| Crystal | Symmetry | System | Functional | Remark | Calculated energy band gap [eV] |
|---|---|---|---|---|---|
| Ta3Ti4 | I4/mmm | - | r2SCAN meta-GGA | doubtful: it relaxed to a cell whose proportions differ from the given one's by over 8% | 0.00 |
| Ag2ZnGeSe2Te2 | C2, No. 5 | at the lattice parameters of Ag2ZnSiSe2Te2 | HSE06 hybrid DFT | - | 0.65 |